Formula	System	Method	Remark	Energy relative to the average of the two neighboring charge states (positive if this form is never stable) [eV]
melt-quenched amorphous InGaZnO4 (quench rate 270 K/ps)	O vacancy (charge +1; the missing O was bonded to 1 In and 3 Zn; nearest metals In at 1.8 Å, Zn at 2.2 Å, Zn at 2.4 Å, Zn at 2.5 Å and Ga at 3.5 Å)	HSE06	not checked against measurements; a learned potential made the glass; it may ionize in a larger cell	1.22
amorphous Ga-Zn oxide (Ga:Zn = 1:1)	O vacancy (charge +1; the missing O was bonded to 2 Ga and 1 Zn; nearest metals Ga at 1.5 Å, Ga at 2.0 Å, Zn at 2.1 Å, Ga at 3.3 Å and Ga at 3.4 Å)	HSE06	not checked against measurements; a learned potential made the glass	0.17